[r2SCAN+rVV10] non-crystalline SrTiO3, reaction Sr-O + HF → Sr-F + H-O of one molecule with one Sr-O bond, at one 2.54 Å bond picked for a low product, with the attacked Sr bonded to 7 O, and the leaving O to 1 Ti and 3 Sr at angles of 100°, 104° and 146° to the bond, in the product (remark: a learned potential made the glass; other bonds change too; the molecule falls apart with no barrier; the attacked bond doesn't fully break): atoms-in-molecules (AIM) charge on the Sr undergoing attack = 1.64 e, leaving O Bader charge = -1.33 e, Bader charge on the F atom of the molecule = -0.84 e, transferred-H Bader charge = 0.63 e